Computed values

VTaO₅ (Pm); DFT-LDA (remark: doubtful); CBM effective mass 0.61 mₑ
Ni₅Pt (P2/m), uniaxial strain ∥ [010]: +1.5%; MACE-MPA-0 (machine-learned potential); ΔE vs. the undeformed cell 1.955 meV per atom; tension-positive uniaxial stress 3.405 GPa